With GGA-PBEsol, we obtain for cubic YMg2La (No. 225) an average DOS within approximately ±0.2 eV of the Fermi level of 1.066 states/eV per atom and a Fermi velocity averaged over the Fermi surface of 2.973 10⁵ m/s.
With r²SCAN, we obtain for rhombohedral ordered In0.8Al0.2Sb (No. 166) an average DOS within approximately ±0.2 eV of the Fermi level of 0.585 states/eV per atom.
With HSE03, we obtain for Sr2Ni6Sn (C2/m) (-1% uniaxial strain along [100]) an average DOS within approximately ±0.2 eV of the Fermi level of 0.344 states/eV per atom, an E(ε) − E(0) of 0.148 meV/atom and a uniaxial normal stress (compression negative) of -0.456 GPa.
Calculations on NbNi2Cu3Al2 (P3m1) with LDA (VWN) yield an average DOS within approximately ±0.2 eV of the Fermi level of 0.512 states/eV per atom.
Calculations on hexagonal Pd2AsTe (No. 187) with BLYP yield an average DOS within approximately ±0.2 eV of the Fermi level of 0.555 states/eV per atom and a Fermi velocity averaged over the Fermi surface of 5.569 10⁵ m/s.
With TM, we obtain for beta′-TaRu (+1% biaxial strain in the (100) plane) an average DOS within approximately ±0.2 eV of the Fermi level of 0.994 states/eV per atom, a Fermi velocity averaged over the Fermi surface of 4.832 10⁵ m/s, an E(ε) − E(0) of 3.898 meV/atom and a mean biaxial stress (tension positive) of 4.042 GPa.
With rMS-RPBEl, we obtain for tetragonal Pt4S (No. 114) (at 5 GPa) an average DOS within approximately ±0.2 eV of the Fermi level of 0.477 states/eV per atom.
Calculations on L12 Ag3In (+2.4% uniaxial strain along [110], other dimensions held) with r²SCAN yield an average DOS within approximately ±0.2 eV of the Fermi level of 0.289 states/eV per atom, a Fermi velocity averaged over the Fermi surface of 12.79 10⁵ m/s, an E(ε) − E(0) of 3.875 meV/atom and a uniaxial normal stress (compression negative) of 2.691 GPa.
With GGA-PBEsol, we obtain for trigonal VTi2SiC4 (No. 156) an average DOS within approximately ±0.2 eV of the Fermi level of 0.455 states/eV per atom.
Calculations on monoclinic Ca3MgGe6 (No. 6) with optB88-vdW yield an average DOS within approximately ±0.2 eV of the Fermi level of 0.177 states/eV per atom.
With HSE, we obtain for epsilon-Ti2N (No. 136) (-1.5% uniaxial strain along [001]) an average DOS within approximately ±0.2 eV of the Fermi level of 0.345 states/eV per atom, an E(ε) − E(0) of 3.872 meV/atom and a uniaxial normal stress (compression negative) of -6.989 GPa.
With TM, we obtain for cubic Sr6Ga2O (No. 225) an average DOS within approximately ±0.2 eV of the Fermi level of 1.261 states/eV per atom.